DFT results

Calculations on LiMnI4 (P2/m) with DFT-HSE06 yield a computed E_gap of 0.00 eV.

Calculations on RbZn4P3 (P4/mmm, tetragonal) with DFT-r2SCAN yield an average Bader volume of Rb of 27.8 Å3, an average Bader volume of Zn of 13.7 Å3 and an average Bader volume of P of 27.4 Å3.

With DFT-r2SCAN, we obtain for Na4CeHo3S8 (R-3m) an energy above hull (E_hull) of 8 meV/atom, a crystallographic density Dx of 4.44 g/cc and a net magnetic moment excluding Ho 4f moments of 1 μB per formula unit.

With DFT-r2SCAN, we obtain for YTi2Pt2 (I4/mmm, tetragonal) an imaginary dielectric function ε2 (interband only) at 3 eV of 9.0 and an imaginary dielectric function ε2 (interband only) at 5 eV of 11.